Simulation summary

| compound | case | theory | remark | result |
|---|---|---|---|---|
| hydroxylated β-Ga2O3(010) surface with 5.8 terminal and 5.8 bridging OH groups per nm² | N atom (in C11H25HfN3; bonded to 2 C and Hf) of reacted HfCp(NMe2)3 (turned into C11H25HfN3 (with H2 from the slab, on O)), adsorbed at an areal density of 0.73/nm² | PBEsol ΔSCF on r2SCAN+rVV10 geometries | its lab check passed, but had no case like this; other products may be lower | N 1s binding energy (referenced to the vacuum level of the adsorbate-free surface, calibrated to one measured line) 403.20 eV |
| dimerized Si(100) (2×1) fully covered by NH2/H pairs, one per dimer, with the NH2 groups in line along one side of the row | surface N atom (bonded to 2 H and Si, and to Cl of the adsorbate; donating an H bond to N; level with the adsorbate-free surface's top heavy atom) beside intact adsorbed ClF3, adsorbed at an areal density of 0.85/nm² | PBEsol ΔSCF on r2SCAN+rVV10 geometries | at best metastable, as a reacted form is lower | N 1s binding energy (referenced to the vacuum level of the adsorbate-free surface, calibrated to one measured line) 403.72 eV |
| β-Si3N4 (0001) facet functionalized with NH2 at 6.0/nm² and NH at 6.0/nm² | surface N atom (bonded to 2 Si, and to Ni of the adsorbate; 1.5 Å below the adsorbate-free surface's top heavy atom) beside the adsorbed product of the step N-H* + NiCp2 → N-Ni(C5H5)* + CpH, adsorbed at an areal density of 0.67/nm² | PBEsol ΔSCF on r2SCAN+rVV10 geometries | its lab check passed, but had no case like this; the product may have lower forms | N 1s binding energy (referenced to the vacuum level of the adsorbate-free surface, calibrated to one measured line) 399.71 eV; N 1s chemical shift referenced to the substrate's own N 1s line -0.84 eV |
| uncovered (111) face of palladium | N atom (bonded to 2 C and Hf, and to Pd of the surface; one of 3 alike) of intact adsorbed HfCp(NMe2)3, adsorbed at an areal density of 0.95/nm² | r2SCAN ΔSCF on r2SCAN+rVV10 geometries | its lab check passed, but had no case like this | N 1s core-level binding energy (CLBE, Fermi-level reference, aligned to one measured peak) 398.48 eV |